Simulation summary

| compound | space group | case | method | result |
|---|---|---|---|---|
| rammelsbergite (NiAs2) | Pnnm | +2.4% biaxial strain in the (001) plane, other dimensions held | GGA-PBEsol | mean nearest-neighbour distance 2.385 Å; minimum first-shell coordination distance d$_{min}$ of Ni 2.385 Å; maximum distance from Ni to its first-shell neighbors 2.407 Å |
| GeSnI$_4$ | - | two-dimensional structure, both in-plane lattice constants changed by +0.75% | GGA-PBE | mean nearest-neighbour distance 3.083 Å; thickness between the outermost atoms 3.618 Å; minimum first-shell coordination distance d$_{min}$ of Ge 3.054 Å; maximum distance from Ge to its first-shell neighbors 3.065 Å |
| tetragonal Ga$_2$AlPAs$_2$ | I$\bar{4}$m2, #119 | (100) biaxial strain, ε$_∥$ = -3.6%, ε$_⊥$ = 0 | GGA-PBEsol | mean nearest-neighbour distance 2.348 Å; minimum first-shell coordination distance d$_{min}$ of As 2.377 Å; maximum distance from As to its first-shell neighbors 2.394 Å |
| cubic FeNi$_3$ | Pm$\bar{3}$m, #221 | in the FePd$_3$ lattice | GGA-PBE | mean nearest-neighbour distance 2.749 Å; average distance from the Ni site to its 12 nearest neighbors 2.749 Å |